Computed values

| Formula | Space group | Case | Theory | Remark | Surface energy [J/m²] | experiment |
|---|---|---|---|---|---|---|
| C5 N1 Ti6(010) surface | C2/m, #12 | 9.0 Å thick film | LDA | - | 4.32 | - |
| WMo2 | Fmmm | (001) surface, 13.3 Å film | PET-OMAD-S (machine-learned potential) | - | 3.00 | - |
| anti-CdCl2-type Cs2O(11-20) surface | R-3m, #166 | 8.3 Å thick film | SevenNet-l3i5 (machine-learned potential) | - | 0.20 | - |
| N2 Si1 Zn1(11-20) surface | P3m1, #156 | 4.6 Å thick film | PET-MAD-S 1.6 (machine-learned potential) | - | 1.50 | - |
| Ag | Fm-3m | (111) surface, 16.8 Å film | LDA | doubtful: it includes the strain energy of another functional's geometry | 1.15 | Ag (Fm-3m): mean surface energy 1.14 J/m² (crystal-vapor) |
| Al1 In2 P2 Sb1(11-20) surface | P-3m1, #164 | 5.7 Å thick film | PET-MAD-S 1.6 (machine-learned potential) | - | 0.61 | - |
| Mn1 O4 V1(100) surface | Cmmm, #65 | 12.6 Å thick film | PBEsol | - | 0.76 | - |
| Mo1 N2 W1(100) surface | Imm2, #44 | 7.1 Å thick film | rev-vdW-DF2 | doubtful: it includes the strain energy of another functional's geometry | 2.31 | - |
| matlockite-type SrFBr(100) surface | - | 4.2 Å thick film | PBE | doubtful: it includes the strain energy of another functional's geometry | 0.22 | - |
| laurionite-type HPbOBr(100) surface | - | 7.3 Å thick film | LDA | - | 0.46 | - |
| NbNiAl2 | I-4m2 | (100) surface, 3.8 Å film | PET-OMat-S (machine-learned potential) | - | 1.63 | - |
| cubic ZrC(001) surface | - | 7.1 Å thick film | PET-OMAD-S (machine-learned potential) | - | 1.82 | ZrC (Fm-3m): mean surface energy 0.9 J/m² |